First-principles data

Compound, Case, Theory, Remark, Indium-115 quadrupolar coupling C_Q [MHz]
amorphous InGaZnO4 of low density (5.53 g/cm³), "In atom (bonded to 5 O at 2.09 to 2.29 Å), defect-free, quenched sample 1", HSE06 on r2SCAN geometries, "such values missed their lab check, which had only other elements; a learned potential made the glass; the sign means little, as η is near 1", -276